Task: estimate the MACE-MPA-0+D3(BJ) (machine-learned potential) result for In2ZnCu2Se5 (#8) (remark: without LO-TO splitting).
Answer: ω_max(Γ) 231 cm^-1

Q: What does PET-OMat-S (machine-learned potential) give for Co2MoY2 (#71) (remark: without LO-TO splitting)?
A: The ω_max(Γ) is 213 cm^-1.

Task: estimate the PET-OMAD-S+D3(BJ) (machine-learned potential) result for SiH8 (#119) (P = 2 GPa) (remark: without LO-TO splitting).
Answer: ω_max(Γ) 4042 cm^-1

Q: What does r²SCAN give for Pt2Co9Fe (#156) (remark: without LO-TO splitting)?
A: The ω_max(Γ) is 306 cm^-1.

Q: What does PBEsol give for CuSr2LiO4 (#123) (remark: without LO-TO splitting)?
A: The ω_max(Γ) is 591 cm^-1.

Task: estimate the EAM (force field) result for NiW7 (#139) (remark: without LO-TO splitting).
Answer: ω_max(Γ) 226 cm^-1

Task: estimate the MACE-MPA-0 (machine-learned potential) result for Ru3Cd2O8 (#12) (remark: without LO-TO splitting).
Answer: ω_max(Γ) 620 cm^-1

Q: What does optPBE-vdW give for Ca2Ag5Al2 (P4/mmm) (remark: without LO-TO splitting)?
A: The ω_max(Γ) is 310 cm^-1.

Task: estimate the PBEsol result for IrCr3N (#221) (remark: without LO-TO splitting).
Answer: ω_max(Γ) 687 cm^-1

Task: estimate the PET-MAD-S 1.6 (machine-learned potential) result for ScNa2PSe2S2 (#10) (remark: without LO-TO splitting).
Answer: ω_max(Γ) 340 cm^-1

Task: estimate the PET-OMat-S+D3(BJ) (machine-learned potential) result for AuScBaTe3 (#63) (remark: without LO-TO splitting).
Answer: ω_max(Γ) 209 cm^-1

Q: What does MACE-MPA-0 (machine-learned potential) give for InCuSi2O6 (#146) (remark: without LO-TO splitting)?
A: The ω_max(Γ) is 725 cm^-1.